First-principles data

| Formula | Space group | Case | Functional | Result | lab value |
|---|---|---|---|---|---|
| MAX-phase Ti2GaC | - | point defect Mg_Ti, 1 in 16 | GGA-PBEsol | density of states within about 0.4 eV of the Fermi level 0.426 states/eV per atom | - |
| monoclinic Pd8 Sr3 Y1 | Cm | neutral point defect V_Pd (site 1 of 4), 36-atom cell | EV93 | density of states within about 0.4 eV of the Fermi level 0.479 states/eV per atom | - |
| trigonal Hf1 S4 Se6 Ti4 | P3m1 | point defect Sb_Ti (site 2 of 4), 25% Sb | HISS | density of states within about 0.4 eV of the Fermi level 0.153 states/eV per atom | - |
| tetragonal Fe2 Ga1 Ni1 | P4/mmm | point defect Pt_Ni, 25% Pt | GGA-PBEsol | density of states within about 0.4 eV of the Fermi level 0.756 states/eV per atom; spin polarisation near the Fermi level -47.77 %; net spin moment of the cell 19.73 μB; largest spin moment on one atom 2.414 μB | - |
| Ca5Zn2Sb | Fmmm | - | LDA | density of states within about 0.4 eV of the Fermi level 0.872 states/eV per atom | - |
| Ta2MoZn | P4/mmm | - | GGA-PBEsol | density of states within about 0.4 eV of the Fermi level 0.483 states/eV per atom | - |
| Ta5Si3 | Fmmm | Zn substituting for Si (9-fold site), 1 in 12 | r2SCAN+rVV10 | density of states within about 0.4 eV of the Fermi level 0.279 states/eV per atom | - |
| ScTe | Cmcm | - | r²SCAN | density of states within about 0.4 eV of the Fermi level 0.657 states/eV per atom | - |
| cubic Al12 Mn1 | Im-3 | point defect Ga_Al, 1 in 24 | HSE | density of states within about 0.4 eV of the Fermi level 0.235 states/eV per atom | - |
| orthorhombic Co1 Cr6 Mn2 | Immm | - | GGA-PBEsol | density of states within about 0.4 eV of the Fermi level 1.256 states/eV per atom; spin polarisation near the Fermi level 4.54 %; largest spin moment on one atom 1.400 μB | - |
| tetragonal Al4 Co5 Ti1 | P4/mmm | - | GGA-PBEsol | density of states within about 0.4 eV of the Fermi level 0.599 states/eV per atom; spin polarisation near the Fermi level 3.15 %; largest spin moment on one atom 0.198 μB | - |
| tetragonal Co1 Rh1 Si2 Sr2 | P-4m2 | neutral point defect V_Co, 24-atom cell | vdW-DF | density of states within about 0.4 eV of the Fermi level 0.640 states/eV per atom | - |
| PbVO3 | P4mm | N substituting for O (1-fold site), 16.7% N | r²SCAN | density of states within about 0.4 eV of the Fermi level 0.083 states/eV per atom; spin polarisation near the Fermi level 62.62 %; net spin moment of the cell 1 μB; largest spin moment on one atom 0.943 μB | - |
| tetragonal Ba1 Ge1 Ir1 | P4/nmm | point defect As_Ge, 1 in 16 | r²SCAN | density of states within about 0.4 eV of the Fermi level 0.524 states/eV per atom | - |
| tetragonal Al2 La1 Pd5 | I4/mmm | neutral point defect V_Al, 32-atom cell | r²SCAN | density of states within about 0.4 eV of the Fermi level 0.307 states/eV per atom | - |
| tetragonal Ba2 Nb5 O9 | P4/mmm | point defect Cd_Nb (5-fold site), 1 in 10 | r2SCAN+SOC | density of states within about 0.4 eV of the Fermi level 0.177 states/eV per atom | - |
| monoclinic Mo5 Ta6 W1 | C2/m | point defect Hf_Mo (site 3 of 3), 1 in 10 | r²SCAN | density of states within about 0.4 eV of the Fermi level 0.790 states/eV per atom | - |
| D022 VPd3 | - | - | HSE | density of states within about 0.4 eV of the Fermi level 0.481 states/eV per atom; spin polarisation near the Fermi level 23.88 %; largest spin moment on one atom 1.516 μB | - |
| Au2ZnGa2 | P63/mmc | - | optB88-vdW | density of states within about 0.4 eV of the Fermi level 0.359 states/eV per atom | - |
| Ti5NbCN5 | P3m1 | - | r2SCAN-L | density of states within about 0.4 eV of the Fermi level 0.396 states/eV per atom | - |
| orthorhombic Cu8 Ni3 Pd1 Si4 | Immm | - | GGA-PBEsol | density of states within about 0.4 eV of the Fermi level 0.350 states/eV per atom; energy of mixing from NiCu2Si and PdCu2Si in the I4/mmm structure 4.996 meV/atom | - |
| monoclinic Co4 Ir1 Rh2 | C2/m | point defect Pd_Rh, 1 in 10 | GGA-PBEsol | density of states within about 0.4 eV of the Fermi level 1.401 states/eV per atom; spin polarisation near the Fermi level -19.11 %; net spin moment of the cell 36.27 μB; largest spin moment on one atom 1.743 μB | - |
| orthorhombic TiNiSi | Pnma | neutral Ni-on-Ti antisite, 24-atom cell | LDA | density of states within about 0.4 eV of the Fermi level 0.687 states/eV per atom | - |
| Th3P4-type Np3As4 | I-43d | - | optB86b-vdW | density of states within about 0.4 eV of the Fermi level 2.283 states/eV per atom; spin polarisation near the Fermi level 88.29 %; largest spin moment on one atom 3.109 μB | ordered moment = 1.7 μB (for Np, 0 K, Mössbauer spectroscopy) |